{"formula": "Na₃PuV₂S₆", "sg": "C2/m", "xc": "DFT-HSE06", "theoretical least direct gap [eV]": 1.05}